Computed values

When B2 AlNi (Pm-3m) (+4.5% (111) biaxial strain) is calculated with PBE, the DOS near EF (about ±0.2 eV) is 0.449 states/eV per atom, the average Fermi velocity is 6.966 10⁵ m/s, the E(ε) − E(0) is 48.60 meV/atom and the mean in-plane normal stress in the tension-positive convention is 13.27 GPa.